Calculated properties

compound	symmetry	functional	¹²¹Sb Mössbauer isomer shift [mm/s]
AlSb(BO3)2	R-3	r²SCAN, calibrated	-12.50